Simulation summary

We ran r2SCAN meta-GGA on KRbInNaCl6 [F-43m] (on the lattice of KRbInCuCl6) and found that its avg. NN distance r_NN is 2.698 Å and its mean Na-site bond distance (CN = 6) is 2.562 Å. When GaInN2 [P3m1] (uniaxial strain ε = +1.5% along [1-100]) is calculated with revPBE+D3(BJ), the harmonic mean of the directional hole effective masses is 0.166 m₀, the strain energy is 1.426 meV per atom and the σ (uniaxial, tension positive) is 2.811 GPa. We ran DFT-LDA on ilmenite-type MnNiO3 [R-3] and found that its volume per atom is 9 Å3/atom. We ran MACE-MPA-0 (machine-learned potential) on Ga3P2As [P3m1] and found that its volume per atom is 22 Å3/atom. When Sn3Si5 [Cmm2] is calculated with HSE06 hybrid DFT, the calculated E_g^dir is 0.340 eV. When a freestanding sheet of nickelous chloride (isotropic in-plane strain of -1.2%) is calculated with GGA-PBE, the wavenumber of the lowest-lying optical phonon at the Brillouin zone centre (negative if imaginary) is 165.1 cm⁻¹. We ran r2SCAN meta-GGA on L12 Ni3Ge (remark: doubtful) and found that its electronic density of states near the Fermi level (within about 0.2 eV) is 0.485 states/eV per atom. We ran GGA-PBEsol on Mo2W3 [Fmmm] and found that its cell length a is 3.146 Å, its lattice parameter b is 4.449 Å, its unit-cell edge length c is 22.27 Å, its density is 15.84 g/cm³, its avg. NN distance r_NN is 2.720 Å and its shortest W–X distance (X in the first shell) is 2.723 Å.